formula	space group	theory	E<sub>form</sub> [eV/atom]
LiAu<sub>2</sub>As	#67	r2SCAN	-0.30